DFT results

| formula | theory | remark | result |
|---|---|---|---|
| film of cubic TiIr3(100) on cubic ZnS(100), fit 2 | r2SCAN+rVV10 | this method failed a lab check: work of separation | work of separation W_sep 3.15 J m⁻² |
| film of fcc Al(111) on trirutile MgTa2O6(101), fit 2 | r2SCAN+rVV10 | this method failed a lab check: work of separation | work of separation W_sep 0.760 J m⁻² |
| film of trigonal MgCl2(0001) on cubic SrF2(111), fit 2 | r2SCAN+rVV10 | - | work of separation W_sep 0.182 J m⁻²; shortest interatomic distance across the interface 2.98 Å; interface dipole Δ -0.201 eV |
| film of cubic RbCl(100) on orthorhombic P(010) | r2SCAN+rVV10 | - | work of separation W_sep 0.232 J m⁻²; shortest interatomic distance across the interface 3.54 Å; interface dipole Δ -0.280 eV |